{"compound": "amorphous InGaZnO4 (a-InGaZnO4)", "system": "O atom (bonded to 3 In and 1 Zn; 3.52 Å from the defect) at interstitial H (charge -1; as a hydroxyl; nearest metals Zn at 2.6 Å, Zn at 2.7 Å, In at 2.7 Å, Ga at 3.1 Å and Ga at 3.3 Å)", "method": "r²SCAN", "remark": "such values missed their lab check; a learned potential made the glass; metals trap two of the electrons, and in HSE06 such forms are almost never as stable as charge +1; includes a lasting rearrangement of the glass", "¹⁷O quadrupolar coupling constant C_Q [MHz]": 2.00, "electric field gradient asymmetry parameter": 0.42}
{"compound": "Cl at the Σ11 (113)[1-10] symmetric tilt grain boundary of fcc Cu", "system": "Γ = 1/0.85 atoms/nm²", "method": "r²SCAN", "remark": "not checked against measurements", "surface binding energy of the solute relative to a substitutional site in bulk Cu, negative for binding, at the most stable site on either fracture surface [eV]": -4.12}
{"compound": "intermediate in the aqueous cleavage of the Zn-O bond of Zn(OH)(H2O)2-OIn(OH)2(H2O) (a cluster model of an oxide of In, Ga, Zn or Sn, such as IGZO or ITO) by F⁻", "system": "3 further explicit waters, etchant at 1 mol/L, a path on which the metal first binds the new group; at this point: with the bond whole and a new group other than water on the metal", "method": "B3LYP-D4/C-PCM", "internuclear distance of the scissile Zn–O bond to the leaving group [Å]": 2.001, "length of the new Zn-F bond [Å]": 1.921, "angle subtended at the central atom by the added group and the leaving group [degrees]": 109}
{"compound": "H-covered Si(001)-2×1", "system": "reaction H* + H* → H2(g) (recombinative desorption) at the two atoms of one dimer (Si-H and Sn-H), 2.36 nm² cell", "method": "RPBE//r2SCAN+rVV10", "remark": "not checked against measurements; the surface rearranged as it relaxed", "energy of reaction to the separated products [eV]": 1.04, "reaction energy to the adsorbed products, before desorption [eV]": 1.06, "desorption energy of the gaseous product [eV]": -0.02}
{"compound": "reaction MoH2(EtCp)2* + H* → MoH2(EtCp)* + EtCpH* on Mo(110)", "system": "EtCpH: 1-ethylcyclopentadiene", "method": "harmonic transition-state theory on r2SCAN+rVV10//rev-vdW-DF2", "remark": "the same calculation in rev-vdW-DF2 missed its lab check on barriers; a much lower path may exist; only an estimate, as no saddle converged", "log10 of the forward reaction rate per site in s⁻¹ at unit coverages and 200 °C": -14.4, "log10 of the forward reaction rate per site in s⁻¹ at unit coverages and 300 °C": -9.5, "log10 of the forward reaction rate per site in s⁻¹ at unit coverages and 400 °C": -6.1, "log10(k_rev/s⁻¹) at 300 °C, per site at unit coverages": -5.5}
{"compound": "the gas-phase protolysis Ga(C2H5)3 + HCl → Ga(C2H5)2Cl + C2H6", "method": "PW6B95-D3(BJ)//ωB97X-D3(BJ)", "enthalpy of reaction at 298 K [kJ mol⁻¹]": -166.8}
{"compound": "bare tungsten(110)", "system": "HfI4 adsorbed on a full inhibitor layer of butylphosphonic acid (bound by BuPO3H2 → PC4H10O3* + ½ H2; 5.4 per nm²), less one molecule per cell,, 1.48 nm² of surface per supercell", "method": "r2SCAN+rVV10", "remark": "the reference layer relaxed to a lower form", "minimum interatomic distance between I of the adsorbed molecule and H of the inhibitor layer [Å]": 3.13, "vertical distance of the precursor's Hf above the undisturbed layer's highest heavy atom [Å]": 2.9, "net Bader charge of the adsorbed molecule [e]": -0.21}
{"compound": "calcium fluoride (CaF2)", "space_group": "Fm-3m", "system": "lithium replacing calcium (Li_Ca), using elemental reference phases for the atomic chemical potentials", "method": "r2SCAN with HSE06 band edges", "remark": "not checked against measurements", "defect formation energy with EF halfway between the VBM and CBM [eV]": 4.52, "defect charge state q (EF at midgap) [e]": -1}
{"compound": "fully oxygen-covered TiN(111), with the O adatoms extending the N sublattice and a third of them carrying H", "system": "Cl atom (bonded to Mo, and to Ti of the surface; Cl-Mo 2.37 Å, Cl-surface Ti 2.55 Å) of intact adsorbed MoOCl4, adsorption density 1.08 nm⁻²", "method": "r2SCAN on r2SCAN+rVV10 geometries", "remark": "an idealized termination; a bond of the surface opens", "Bader effective charge of chlorine in the ground state [e]": -0.56, "Cl Bader charge (core-hole state, incl. hole charge) [e]": 0.00, "adsorbate Bader electron gain in the core-hole state (overstates charge transfer)": 0.68}
{"compound": "beta-silicon nitride", "system": "iridium replacing silicon (Ir_Si), lowest-energy structure taken separately for each charge", "method": "HSE", "remark": "the spin is unsure; the supercell may bias an open shell's anisotropy; not checked against measurements", "slope of defect formation energy vs. (001) biaxial tensile strain, charge state -1, Fermi level at VBM [meV/%]": -151, "lowest slope of formation energy vs. tensile strain among defect orientations, uniaxial stress along [100], charge -1, Fermi level at the valence band maximum [meV/%]": -193, "maximum strain derivative of the defect formation energy over orientations, uniaxial tension along [100], charge state -1, Fermi level at the VBM [meV/%]": 45}
{"compound": "freestanding HfO2 membrane with (101) faces and 6 cation layers, derived from the tetragonal P42/nmc polymorph", "system": "indexed on a 3.6 × 3.6 × 5.2 Å cell, bare, doped with 1 Nb for Hf and 1 N for O per 45 Å² cell, dopants in the outermost cation layer", "method": "PBEsol on r2SCAN+rVV10 geometries", "remark": "the same calculation in r2SCAN+rVV10 missed its lab check; the doped film is only metastable; the doped film is only metastable with the dopants in the middle", "segregation energy from the film's middle (negative if favorable) [eV per Nb]": -0.311}
{"compound": "Mo substituting for one Co atom at a depth of 3.8 Å in Si-terminated CoSi2(111)", "method": "rev-vdW-DF2", "remark": "this method missed its lab check on pure metals; the thin clean slab is slightly more stable with its upper planes slid; a whole plane shifted sideways, so it may depend on the slab's size", "Mo-for-Co substitutional energy E_subst (reference states: pure solid Mo, pure ferromagnetic solid Co) [eV]": 2.30}